First-principles data

reaction Mo(C6H6)(CO)3* + O* → Mo(CO)3* + cyclo[CH(O)CHCHCHCHCH]* on Mo(110) precovered with 9.1 O per nm², simulation cell of 1.75 nm² in the surface plane
functional: r2SCAN+rVV10//rev-vdW-DF2
remark: the same calculation in rev-vdW-DF2 missed its lab check on clean surfaces' barriers; the path's real top is probably higher; only an estimate, as no saddle converged; the clean surface's cell may differ in width; the clean surface's value is doubtful
energy of the transition state less that on the clean surface, both relative to the gas: 2.29 eV

reaction Ru(cymene)(tmm)* → Ru(cyclo[C(CH(CH3)2)CHCHC(CH2)CHCH])(tmm)* + H* on Ru(0001) precovered with 7.5 NH per nm², 1.59 nm² cell, cymene: p-cymene, tmm: trimethylenemethane
functional: RPBE//rev-vdW-DF2
remark: the layer has a lower arrangement that the search missed; it binds differently on the clean surface
energy of the transition state less that on the clean surface, both relative to the gas: 1.56 eV

surface reaction CH3CH2I* → CH3CHI* + H* over Rh(111) in the presence of 1.9 adsorbed acac groups per nm², 1.57 nm² cell, acac: acetylacetonate
functional: r2SCAN+rVV10//rev-vdW-DF2
remark: the same calculation in rev-vdW-DF2 missed its lab check on clean surfaces' barriers; the slab's lower magnetic state isn't used; the clean surface's cell may differ in width; the clean surface's value is doubtful
energy of the transition state less that on the clean surface, both relative to the gas: 0.69 eV